DFT results

When Sr2ZrTiO6 (P4/mmm) is calculated with DFT-PBE (remark: doubtful: it includes the strain energy of another functional's geometry), the energy of formation is -3.18 eV/atom.

When trigonal C2 Ge1 Si2 Sn1 (P3m1) is calculated with DFT-PBE (remark: doubtful: it includes the strain energy of another functional's geometry), the energy of formation is 0.51 eV/atom.

We ran DFT-PBE on rhombohedral Ag3 Au1 (R-3m) and found that its energy of formation is -0.02 eV/atom.

When orthorhombic ordered Ta0.25Nb0.75C (Pmmm) is calculated with DFT-PBE, the energy of formation is -0.64 eV/atom.